First-principles data

(100) orthorhombic RbBa2TaO5 surface (No. 71), 4.0 Å film / HSE06 / electron affinity χ: 1.10 eV
(110) orthorhombic K3NbO2S2 surface (No. 42), 6.9 Å film / r2SCAN / electron affinity χ: 1.85 eV
(100) tetragonal In2GaP2Sb surface (No. 119), 4.2 Å film / r2SCAN / electron affinity χ: 3.93 eV
orthorhombic HfSnS4 (No. 26), two-dimensional structure, 3 layers / r2SCAN+rVV10 / electron affinity χ: 6.21 eV
CuB2C8N8, two-dimensional structure / HSE06 / electron affinity χ: 6.08 eV
(100) orthorhombic CdHg2SSe2 surface (No. 36), 12.8 Å film / HSE06 / electron affinity χ: 4.63 eV
(11-20) trigonal ordered Mg0.5Cd0.25Zn0.25O surface (No. 156), 6.7 Å film / LDA / electron affinity χ: 4.36 eV
(100) tetragonal RbSrSb surface (No. 129), 11.2 Å film / PBEsol / electron affinity χ: 2.17 eV